## Cu2Be2GeO5 (P-1)
r2SCAN meta-GGA results
mass density: 4.70 g/cm^3
decomposition energy (negative if stable): 136 meV/atom
atomisation energy per atom: 5.11 eV per atom

## Ba2HgIrO6 (Fm-3m), (110) surface
r2SCAN+rVV10 results
remark: perhaps lowered by a distortion
surface energy per unit area: 0.92 J/m2

## LaZnO2 (P-1)
r2SCAN meta-GGA results
mass density: 5.45 g/cm^3
decomposition energy (negative if stable): 142 meV/atom
atomisation energy per atom: 5.34 eV per atom

## LiZn2FeS4 (Pmc21), (120) surface
r2SCAN meta-GGA results
WF: 5.95 eV

## MgNi6Zn (Fm-3m)
a learned potential, on a structure that the potential relaxed and DFT didn't results
equilibrium volume V0 from ML force field relaxation only (no DFT relaxation): 11.50 Å^3/atom
ΔEf with both energy and relaxation from an ML potential instead of DFT: -0.084 eV per atom
ML-potential decomposition energy (negative if stable, structure relaxed by the potential and not by DFT): 57 meV/atom

## NaNO3 (P4332)
r2SCAN meta-GGA results
formation energy from the elements: -0.95 eV per atom
measured: NaNO3 (R-3c): formation enthalpy -467.85 kJ/mol, or -0.96979 eV/atom (298 K)

## ScSiBi4 (C2/m)
r2SCAN+rVV10 results
average volume per atom: 30.2 Å^3/atom

## YAuGe (P63mc)
r2SCAN meta-GGA results
net magnetic moment μ: 0.00 μ_B/atom

## BeB2O4 (Pc)
AFQMC on cohesion (with the RPA's size correction) results
AFQMC cohesive energy: 6.53 eV per atom
fraction of the cohesive energy due to electron correlation: 27 %

## KCu2O2 (Cmcm)
r2SCAN+U results
remark: the magnetic order is undecided
net magnetic moment μ: 0.20 μ_B/atom

## defect chalcopyrite HgGa2Se4
r2SCAN+rVV10 results
energy release (−ΔE) on reactive uptake of O2: 4.72 eV per molecule
first-step gravimetric O2 capacity: 7.3 %

## K2LiMnH6 (Fm-3m)
r2SCAN meta-GGA results
rigidity modulus: 21 GPa
Young's modulus E: 51 GPa

## LuRhO3 (Pnma), no spin
r2SCAN meta-GGA results
average volume per atom: 11.1 Å^3/atom

## CrHfO5 (Pnnm)
r2SCAN+rVV10 results
average volume per atom: 12.4 Å^3/atom

## LiBC7 (Pnma)
BEEF-vdW results
calculated band gap Eg: 0.36 eV

## PdGeO3 (C2/c), ISPIN = 1
r2SCAN meta-GGA results
average volume per atom: 10.4 Å^3/atom

## InMoO (P-3m1)
r2SCAN meta-GGA results
net magnetic moment μ: 0.00 μ_B/atom

## Sr5CoP4 (Pnma)
r2SCAN meta-GGA results
net magnetic moment μ: 0.00 μ_B/atom

## cotunnite-type ZrO2 (Pnma)
HSE06 hybrid DFT results
calculated band gap Eg: 4.44 eV
measured: ZrO2 (phase not stated): band gap 5.8 eV (gate oxide)

## VSiF7 (Immm)
r2SCAN+U+rVV10 results
remark: the magnetic order is undecided
net magnetic moment μ: 0.22 μ_B/atom

## KCuMoO4(OH) (Pnma)
r2SCAN meta-GGA results
formation energy from the elements: -1.73 eV per atom

## CsMgCl3·6H2O (C2/c)
r2SCAN meta-GGA results
bulk modulus B0: 18 GPa

## Mn2TcO6 (P-31m)
r2SCAN meta-GGA results
calculated smallest valence-to-conduction band separation at the same k-point: 1.15 eV

## Lu2Fe9B (P6/mmm)
r2SCAN meta-GGA results
formation energy from the elements: -0.10 eV per atom

## Pd3B2 (Pmn21)
r2SCAN meta-GGA results
average volume per atom: 12.2 Å^3/atom

## Ti5Mn2Pd3 (R-3m), (11-20) surface
r2SCAN meta-GGA results
surface energy per unit area: 1.63 J/m2

## Mn2N3 (Pbca)
r2SCAN meta-GGA results
largest local moment: 1.56 Bohr magnetons
magnetization: 0.00 T
unsigned degree of spin polarisation at EF: 0.00 %
FM stabilisation energy against the most favourable competing order: -10.6 meV per magnetic atom

## ZnAl2SnO5 (Cm)
r2SCAN+rVV10 results
average volume per atom: 11.2 Å^3/atom

## ZrTiMn3Ni (R3)
r2SCAN meta-GGA results
formation energy from the elements: -0.19 eV per atom

## TiNi5Ge (Amm2)
r2SCAN meta-GGA results
calculated band gap Eg: 0.00 eV

## Ag2ZnSnS3 (I-42m)
r2SCAN+rVV10 results
formation energy from the elements: -0.44 eV per atom

## NdYSc2O6 (Pm)
r2SCAN meta-GGA results
mass density: 5.39 g/cm^3
decomposition energy (negative if stable): 84 meV/atom